## Cu2HgGeTe3Se in Cm
r2SCAN+rVV10 results
volume per atom: 26.8 Å^3/atom